| Compound | Space group | Case | Method | Remark | Computed bandgap [eV] | observed |
|---|---|---|---|---|---|---|
| HoSb₂O₄I | P4/mmm, #123 | - | hybrid DFT (HSE06) | - | 1.54 | - |
| ordered SnS₀.₅Se₁.₅ | C2/m, #12 | ordering with C2/m symmetry, 46% of pairs unlike | HSE06+D3(BJ) | - | 2.40 | - |
| Ba₄SbTe₂I | Fmmm, #69 | - | HSE03 | - | 1.04 | - |
| Hg2Mg2STe3 | Pmmm | - | GAM | - | 0.00 | - |
| Li2CuSbS4 | Pc | - | hybrid DFT (HSE06) | - | 2.15 | - |
| YHfGe | P4/nmm | on the lattice of YTiGe | GAM | - | 0.00 | - |
| Ag2GeS2Te | Imm2 | +4.5% shear strain between [001] and [100] | SCAN | - | 0.34 | - |
| Ta₅Nb₃Mn₄In₄ | I4mm, #107 | pressure: 2.5 GPa | DFT (r2SCAN) | - | 0.00 | - |
| LiCdI₃ | C2/m, #12 | - | PBEsol+D3(BJ) | - | 2.40 | - |
| BaFeRhO₆ | P312, #149 | pressure: 4.5 GPa | hybrid DFT (HSE06) | doubtful | 1.62 | - |
| CaIn₂Bi | P4/mmm, #123 | - | HLE17 | - | 0.00 | - |
| stannite Cu₂HgSnSe₄ | - | - | r²SCAN0 | - | 1.02 | band gap = 0.17 eV (stannite, 300 K, direct) |
| AgI3 | R-3m | at 1.5 GPa | DFT (r2SCAN) | doubtful: the gap is so narrow that the bands may be crossed or inverted | 0.11 | - |
| Li₂RuBr₆ | R3̄, #148 | - | revTPSS | - | 0.00 | - |
| TiAuAl | P6₃/mmc, #194 | ε_biax = -0.75% in the (101̄0) plane | hybrid DFT (HSE06) | - | 0.00 | - |
| CsNa₂P | R3m, #160 | in the unit cell of CsNa₂As | HSE12s | - | 0.52 | - |